Computed values

r²SCAN gives ordered Zr$_{0.5}$Ti$_{0.5}$Ge$_{0.5}$Si$_{1.5}$ (C2, no. 5) (+3.6% uniaxial strain along [001]) a V/N of 16.1 Å³ per atom. HSE predicts that Pd$_6$AuCu$_2$Sn$_3$ (Pmmm, no. 47) (-0.75% biaxial strain in the (010) plane) has a V/N of 15.8 Å³ per atom. HSE predicts that BaHfSb2O8 (C2/m) has an electron effective mass m* of 0.48 m₀. optPBE-vdW predicts that U$_2$Ta (I4/mmm, no. 139) has an E$_f$ of 0.17 eV atom⁻¹. GGA-PBEsol predicts that SnGeSi8 (Imm2) (+2% uniaxial strain along [001]) has an E(ε) − E(0) of 2.851 meV atom⁻¹ and a uniaxial stress (+ tensile, − compressive) of 2.180 GPa. BLYP predicts that MgV2O4 (I41/amd) has a calculated band gap E$_g$ of 0.00 eV. GGA-PBEsol gives MgSn$_4$Se$_5$ (I4/m, no. 87) a Voigt–Reuss–Hill shear modulus of 27.48 GPa, a Young's modulus (Voigt–Reuss–Hill average) of 70.36 GPa, an elastic modulus C$_{11}$ of 120.0 GPa, an elastic modulus C$_{12}$ of 30.23 GPa, an elastic modulus C$_{13}$ of 13.66 GPa and an elastic modulus C$_{33}$ of 125.7 GPa. PBEsol+D3 gives In$_5$N$_2$As$_2$Sb (R3m, no. 160) (-2% uniaxial strain along [0001]) a calculated band gap E$_g$ of 0.00 eV. GGA-PBEsol gives ordered CsRbAuP$_{0.5}$As$_{0.5}$ (Pm, no. 6) (on the lattice of Cs2Rb2Ag2PAs) a calculated direct gap E$_g$,dir of 0.805 eV. r2SCAN+rVV10 predicts that Os$_4$Rh$_5$ (I4/mmm, no. 139) has a V/N of 13.7 Å³ per atom. rev-vdW-DF2 gives ordered GeS$_{1.5}$Se$_{0.5}$ (Pm, no. 6) (remark: without LO-TO splitting) a top zone-centre optical mode of 359 cm^-1. PET-OMAD-S (machine-learned potential) predicts that La$_3$GeS$_2$ (C2/c, no. 15) has a V/N of 26.5 Å³ per atom. LDA gives ZnPb$_2$S$_2$Se (C2, no. 5) (remark: doubtful: the gap is so narrow that the bands may be crossed or inverted) a calculated direct gap E$_g$,dir of 0.635 eV. r²SCAN predicts that HfZrAg (Immm, no. 71) has a volumetric mass density of 10.03 g/cm³, a nearest-neighbor distance averaged over all atoms of 3.009 Å, an a of 4.565 Å, a b lattice parameter of 4.568 Å and a cell length c of 23.97 Å. GGA-PBEsol predicts that Zr7Mo (P4/mmm) has a V/N of 21.2 Å³ per atom. r2SCAN+D3(BJ) gives HfVPb3S10 (P3m1) an E$_f$ of -0.62 eV atom⁻¹. r²SCAN gives Ta$_2$V$_4$FeIr (Pm, no. 6) (+1% uniaxial strain along [010]) a maximum first-shell Ir–neighbour separation r$_{max}$ of 2.770 Å and an average Poisson strain of -0.222 %. SCAN predicts that Ge$_3$Sn$_4$ (P-3m1, no. 164) has a calculated band gap E$_g$ of 0.00 eV. HISS predicts that Ba$_2$MnTeO$_6$ (P4/mmm, no. 123) (P4/mmm order with 67% unlike pairs) (remark: doubtful: it includes the strain energy of another functional's geometry) has an energy difference ΔE with respect to the Fm-3m ordered configuration of 146.4 meV atom⁻¹. LDA predicts that C$_{16}$H$_{11}$IO (P1, no. 1) (remark: doubtful: it includes the strain energy of another functional's geometry) has an E$_f$ of -0.05 eV atom⁻¹. r²SCAN predicts that HfPdAgAl (F-43m, no. 216) has an a of 6.467 Å, a volumetric mass density of 10.31 g/cm³ and a nearest-neighbor distance averaged over all atoms of 2.800 Å. r2SCAN+D3(BJ) predicts that Zr$_2$PtS$_6$ (P-31m, no. 162) (+1% biaxial strain in the (0001) plane) has a V/N of 22.1 Å³ per atom. MACE-MPA-0 (machine-learned potential) gives UFe4Al (F-43m) an E$_f$ of -0.06 eV atom⁻¹. rMS-RPBEl predicts that LaIrCoSi$_2$ (I-4m2, no. 119) has a density of electronic states g(E) within roughly 0.2 eV on either side of the Fermi level of 0.396 states/eV per atom.